Simulation summary

## fluorinated (010) face of β-phase Ga$_{2}$O$_{3}$ in a rearranged configuration with both terminal and bridging F atoms, after adsorbing 2.9 molecules of HF per square nanometer, 1.37 nm² cell
r2SCAN+rVV10 results
remark: a rebuilt layer, which a real surface needn't reach; from a provisional projection
ICOHP before modification, averaged over the intact back bonds between Ga and lifted surface O bound to 2 added H: -5.70 eV
ICOHP_avg of retained O–Ga back bonds following the modification step (lifted surface O coordinated by 2 introduced H): -5.06 eV

## previously adsorbate-free (110) face of GaAs loaded with 6.7 HF per square nanometer, 1.35 nm² cell
r2SCAN+rVV10 results
remark: from a provisional projection
⟨ICOHP⟩ of intact As–Ga back bonds, before modification, surface As sites taking up 1 added H: -5.25 eV
average As-Ga back-bond ICOHP after surface modification (unbroken bonds, surface As with 1 added H): -5.12 eV